Calculated properties

r2SCAN on r2SCAN+rVV10 geometries run on freestanding Hf₀.₅Zr₀.₅O₂ membrane with (101) faces and 8 cation layers, derived from the polar oIII polymorph (Pca2_1), polarization along c, Hf and Zr on alternating planes, (1×2) surface cell of 74 Å² with 1 OH⁻ bound to the positive side and 1 H⁺ to the negative side (remark: not checked against measurements; includes the effect of the field from its faces' net charge) finished: excess energy per surface area (mean of both faces, relative to the crystal and free H2O at 0 K) = 1.556 J/m², energy relative to the bulk monoclinic (P21/c) phase and free H2O at 0 K = 501.4 meV per cation, energy change from the bare film (per pair of charges put on the faces, taking up H2O, negative if favorable) = -3.628 eV
PBEsol on r2SCAN+rVV10 geometries run on freestanding ZrO₂ membrane with (111) faces and 2 cation layers, derived from the polar oIII polymorph (Pca2_1), bulk P ∥ c, 1×2 cell, 1 × (O²⁻ addition at the +P face, O²⁻ removal at the −P face) per 92 Å² cell, ±P as cut (remark: not checked against measurements; the film left that phase as it relaxed, and what it became depends on the search) finished: excess energy per surface area (mean of both faces, relative to the crystal) = 1.036 J/m², energy relative to the bulk monoclinic (P21/c) phase = 792.0 meV per cation, energy change from the bare film (per pair of charges put on the faces, negative if favorable) = -1.539 eV, vacuum level at the polarization's positive face minus that at its negative face = 0.03 eV
PBEsol on r2SCAN+rVV10 geometries run on freestanding HfO₂ membrane with (101) faces and 8 cation layers, derived from the polar oIII polymorph (Pca2_1), c-axis polarization, 5 H₂O added to each side of the slab, in-plane cell area 36 Å² (remark: not checked against measurements; includes the effect of the field from its faces' net charge; it may have no barrier to the lower form; only metastable) finished: excess energy per surface area (mean of both faces, relative to the crystal and free H2O at 0 K) = -0.670 J/m², energy relative to the bulk monoclinic (P21/c) phase and free H2O at 0 K = -130.4 meV per cation
one-shot HSE06 on r2SCAN+rVV10 orbitals and geometries run on isolated slab of 2 cation layers cleaved from bulk brookite TiO₂ parallel to (010), indices based on a 9.2 × 5.4 × 5.1 Å unit cell, bare surfaces (remark: not checked against measurements; the film left that phase as it relaxed, and what it became depends on the search) finished: excess energy per surface area (mean of both faces, relative to the crystal) = 0.780 J/m²